Simulation summary

crystal, symmetry, case, functional, result
KInCl₃F, P6̄, -, r2SCAN, magnetic moment 0.00 μB per atom
KLaO2, P4/nmm, -, r²SCAN+rVV10, ΔHf -2.75 eV/atom
Te₅I₂, R3̄m, -, vdW-DF-cx, average volume per atom 33.7 A^3/atom
KCaIrH6, F-43m, -, r2SCAN, magnetic moment 0.00 μB per atom
Zn(OH)F, Pnma, -, r²SCAN+rVV10, magnetic moment 0.00 μB per atom
CsScSn2O6, Immm, -, r²SCAN+rVV10, D_calc 5.17 g/cm^3; cohesive energy of the solid 5.28 eV/atom
Ba₂Au₄H, P6̄m2, -, r2SCAN, magnetic moment 0.00 μB per atom
Ti₂GaO, P6₃/mmc, -, r²SCAN+rVV10, average volume per atom 12.6 A^3/atom
Li₂Mg₂Ge₂Te₅, P3̄m1, -, r²SCAN+rVV10, ΔHf -0.66 eV/atom
Mg3Pd4Pb, Im-3m, -, "r²SCAN, for the best-conducting or the mean polarisation", Epl of the lowest plasmon mode (best-conducting or average polarization) 11.92 eV
ZrSn(BO₃)₂, R3̄, gap: G0W0, "the Bethe-Salpeter equation (on r²SCAN's bands, from G0W0's gap)", calculated excitation energy of the lowest bright exciton (using the G0W0 quasiparticle gap) 4.81 eV
InAlP2, Pmc21, -, r2SCAN, magnetic moment 0.00 μB per atom